DFT results

crystal & symmetry & case & functional & remark & result & experiment \\
\hline
TiVGe2Si2 & F222 & on the lattice of TiTaGe2Si2 & PBEsol & - & electronic density of states near the Fermi level (within about 0.2 eV) 0.389 states/eV per atom & - \\
ZrSn3S8 & - & sheet, +1.5% uniaxial strain in its plane, at right angles to a shortest lattice vector & PBE & - & CBM depth below vacuum 5.93 eV & - \\
Au$_{2}$Bi intermetallic & Fd-3m, cubic & - & PBE & - & length of lattice vector a 8.080 Å; density 15.19 g/cm³; mean nearest-neighbour (NN) spacing 3.021 Å & a = 7.958 Å (maldonite (Cu2Mg type), 298 K, X-ray diffraction), density = 15.891 g/cm³ (maldonite, Cu2Mg type, 298 K, X-ray density) \\
SnSiO$_{4}$ & C2, monoclinic & - & PBE & - & E$_{f}$ -1.90 eV atom⁻¹ & - \\
indium aluminum nitride (In$_{3}$AlN$_{4}$) & Pmm2, orthorhombic & - & PET-OMat-S (machine-learned potential) & - & average volume per atom 14.5 Å3/atom & - \\
SrLa intermetallic & R-3m, rhombohedral & - & MS2 & - & calculated E$_{gap}$ 0.00 eV & - \\
GaPb$_{3}$ intermetallic & Fm-3m, cubic & - & LAK & - & electronic density of states near the Fermi level (within about 0.2 eV) 0.614 states/eV per atom & - \\
hafnium molybdenum nitride (HfMo$_{3}$N$_{4}$) & P-3m1, trigonal & -4.5% (0001) biaxial strain & PET-OMAD-S (machine-learned potential) & - & average volume per atom 9.6 Å3/atom & - \\
AlB2-type titanium diboride & P6/mmm, hexagonal & +3.38% [0001]/[1-100] shear strain & PBE & - & minimum optical phonon frequency ω$_{min}$ at the Γ point (imaginary modes negative) 478.5 cm^-1 & - \\
Tl$_{4}$Ga$_{4}$SSe$_{7}$ & Pm, monoclinic & - & HSEsol & - & calculated E$_{gap}$ 0.50 eV & - \\
Pb2SiGeN4 & P3m1 & +2% biaxial strain in the (0001) plane, other dimensions held & PBE+D3(BJ) & - & calculated E$_{gap}$ 0.49 eV & - \\
zinc tin hydride (ZnSnH$_{6}$) & Imma, orthorhombic & - & revPBE+D3 & doubtful: it includes the strain energy of another functional's geometry & E$_{f}$ 0.37 eV atom⁻¹ & - \\